According to HSE06 on r2SCAN+rVV10 geometries, Ga/Ta-codoped Hf₀.₅Zr₀.₅O₂ in the antipolar Pbca phase, 6.25 cation% Ga and 6.25 cation% Ta (zero external stress, random alloy modelled by one Hf₁₄Zr₁₄Ga₂Ta₂O₆₄ SQS) (remark: not checked against measurements) has a theoretical energy gap (counting any defect levels) of 5.30 eV.

According to HSE06 on r2SCAN+rVV10 geometries, NaCl-type MgO with 4 Be substituted for Mg per 16 formula units (one special quasirandom structure, (111) epitaxial film, biaxial misfit strain +1%, P1) (remark: not checked against measurements; for one orientation of the dopants) has a theoretical energy gap of 6.36 eV.

At the r2SCAN+rVV10 level, the polar Pca2₁ phase of HfO₂ with 6.25 cat.% Ti ((111) film, +1% epitaxial strain, one Hf₃₀Ti₂O₆₄ SQS supercell) (remark: not checked against measurements) shows a theoretical energy gap (counting any defect levels) of 3.37 eV.

According to r2SCAN meta-GGA, antipolar orthorhombic (Pbca) Hf0.5Zr0.5O2 with La on 6.25% of the cation sites and compensating vacancies on 1.56% of the O sites (clamped to the polar phase's (001) plane at +3% biaxial strain, in its own lowest orientation, one quasi-random Hf15Zr15La2O63 cell) (remark: not checked against measurements) has a theoretical energy gap (counting any defect levels) of 4.23 eV.

According to HSE06 on r2SCAN+rVV10 geometries, a MoSSe/MoSe₂ heterobilayer with AbA CaC stacking (MoSSe on top, Se-Mo-S from bottom to top) (site order bottom to top, uppercase = anion, coherently strained layers) (remark: not checked against measurements) has a theoretical energy gap of 1.69 eV.

According to r2SCAN meta-GGA, gadolinium-doped tetragonal Hf₀.₅Zr₀.₅O₂ (space group P42/nmc) with Gd on 6.25% of its cation sites and compensating vacancies on 1.56% of its O sites (-1% biaxial strain relative to the polar phase's (111) plane, lowest-energy orientation for this phase, one Hf₁₅Zr₁₅Gd₂O₆₃ SQS cell) (remark: not checked against measurements; the tetragonal cell is distorted, and is tetragonal only on average; 4f levels left out) has a theoretical energy gap (counting any defect levels) of 4.57 eV.

At the r2SCAN+rVV10 level, layered hexagonal Al₀.₆₇Sc₀.₃₃N alloyed with La (12.5% of the cation sublattice), flat layers imposed (zero external stress, random alloy modelled by one Al₂₆Sc₁₆La₆N₄₈ SQS) (remark: the same calculation in HSE06 missed its lab check) shows a theoretical energy gap (counting any defect levels) of 1.60 eV.

According to DD-PBE0 on r2SCAN+rVV10 geometries, anatase TiO2 with 2 Ca for Ti and 2 O vacancies in 8 formula units (lowest arrangement found, stress-free, space group P-1) (remark: not checked against measurements; the anatase cell is probably only metastable; the anatase cell is partly reconstructed) has a theoretical energy gap of 4.99 eV.

According to HSE06 hybrid DFT, cation-anion co-doped m-Hf₀.₅Zr₀.₅O₂ (P21/c), La on 6.25% of cation sites, F on 3.12% of anion sites (zero external stress, random alloy modelled by one Hf₁₅Zr₁₅La₂O₆₂F₂ SQS) (remark: not checked against measurements) has a theoretical energy gap (counting any defect levels) of 5.59 eV.

According to HSE06 hybrid DFT, tetragonal (P42/nmc) ZrO2 with Yb on 12.5% of the cation sites and compensating vacancies on 3.12% of the O sites (stress-free, one quasi-random Zr28Yb4O62 cell) (remark: not checked against measurements; 4f levels left out) has a theoretical energy gap (counting any defect levels) of 5.61 eV.

According to HSE06 hybrid DFT, Hf₀.₅Zr₀.₅O₂ in the polar orthorhombic Pca2_1 structure with Gd replacing 3.12% and Sc replacing 3.12% of the cations, charge-balanced by vacancies on 1.56% of the O sites (zero external stress, random alloy modelled by one Hf₁₅Zr₁₅GdScO₆₃ SQS) (remark: not checked against measurements; 4f levels left out) has a theoretical energy gap (counting any defect levels) of 4.91 eV.

At the HSE06 on r2SCAN+rVV10 geometries level, vacancy-compensated Sc-doped Hf₀.₅Zr₀.₅O₂ (monoclinic, P21/c) with 12.5% Sc on cation sites and 3.12% vacancies on O sites (+2% biaxial strain relative to the polar phase's (001) plane, lowest-energy orientation for this phase, one Hf₁₄Zr₁₄Sc₄O₆₂ SQS cell) (remark: not checked against measurements) shows a theoretical energy gap (counting any defect levels) of 4.97 eV.

At the DFT-LDA level, rutile TiO2 with 1 Ge for Ti in 8 formula units ((101) film clamped to the lattice of RuO2, space group P-1) (remark: not checked against measurements) shows a theoretical energy gap of 1.84 eV.

At the DFT (PBEsol) level, zinc blende ZnO with uncompensated vacancies on 6.25% of the O sites (fully relaxed Zn₄₈O₄₅ supercell) (remark: the same calculation in HSE06 missed its lab check) shows a theoretical energy gap (counting any defect levels) of 1.41 eV.

At the HSE06 on r2SCAN+rVV10 geometries level, polar orthorhombic (Pca21) Hf0.5Zr0.5O2 with Mg on 3.12% of the cation sites and compensating vacancies on 1.56% of the O sites ((111) film at -2% biaxial strain, one quasi-random Zr16Hf15MgO63 cell, uniform polarization reversal with oxygen crossing the cation planes, through Pbcm) shows a theoretical energy gap (at the transition state) of 5.09 eV.

According to DFT (PBEsol), Cd-doped rocksalt ZnO with 25% of the cation sites substituted (zero external stress, random alloy modelled by one Zn₃₆Cd₁₂O₄₈ SQS) (remark: the same calculation in HSE06 missed its lab check) has a theoretical energy gap (counting any defect levels) of 0.27 eV.

At the HSE06 on r2SCAN+rVV10 geometries level, a WS₂-MoS₂-WS₂ sandwich structure with AbA-CaC-AbA stacking order (site order bottom to top, uppercase = anion, coherently strained layers) (remark: not checked against measurements) shows a theoretical energy gap of 1.49 eV.

According to HSE06 on r2SCAN+rVV10 geometries, neodymium-doped tetragonal ZrO₂ (space group P42/nmc) with Nd on 18.8% of its cation sites and compensating vacancies on 4.69% of its O sites (zero external stress, random alloy modelled by one Zr₂₆Nd₆O₆₁ SQS) (remark: not checked against measurements; the tetragonal cell is distorted, and is tetragonal only on average; nearer to cubic than to tetragonal; 4f levels left out) has a theoretical energy gap (counting any defect levels) of 5.26 eV.

At the HSE06 on r2SCAN+rVV10 geometries level, polar orthorhombic (Pca21) ZrO2 ((001) film at +3% biaxial strain, lowest unconstrained path found for polarization reversal in 32 formula units) shows a theoretical energy gap (at the transition state) of 5.61 eV.

At the DFT-LDA level, wurtzite AlN with 4.17% of the anions replaced by As (fully relaxed Al₄₈N₄₆As₂ supercell) (remark: the same calculation in HSE06 missed its lab check) shows a theoretical energy gap (counting any defect levels) of 3.30 eV.

At the HSE06 on r2SCAN+rVV10 geometries level, the α-PbO₂-type polymorph of TiO₂ with 1 Al-for-Ti and 1 F-for-O substitutions in 8 f.u. (energetically preferred among sampled configurations, mechanically free, P1 structure) (remark: not checked against measurements; the α-PbO2-type cell's phonons weren't tested) shows a theoretical energy gap of 4.25 eV.

At the HSE06 on r2SCAN+rVV10 geometries level, polar orthorhombic (Pca21) ZrO2 with Ba on 3.12% of the cation sites and compensating vacancies on 1.56% of the O sites (stress-free, one quasi-random Zr31BaO63 cell, uniform polarization reversal with the polar and spacer layers swapping roles) shows a theoretical energy gap (at the transition state) of 5.35 eV.

According to HSE06 on r2SCAN+rVV10 geometries, antipolar orthorhombic (Pbca) Hf0.5Zr0.5O2 with Al on 6.25% of the cation sites and compensating vacancies on 1.56% of the O sites (clamped to the polar phase's (111) plane at 0% biaxial strain, in its own lowest orientation, one quasi-random Hf15Zr15Al2O63 cell) (remark: not checked against measurements) has a theoretical energy gap (counting any defect levels) of 5.34 eV.

At the r2SCAN+rVV10 level, GaN in the sodium chloride structure with Mg occupying 8.33% of the cation positions and O occupying 8.33% of the anion positions (zero external stress, random alloy modelled by one Ga₄₄Mg₄N₄₄O₄ SQS) (remark: the same calculation in HSE06 missed its lab check) shows a theoretical energy gap (counting any defect levels) of 1.40 eV.